First-principles data

r2SCAN predicts that PrPtSb (#186) has a resistivity ρ at 300 K of 58.0 μΩ cm.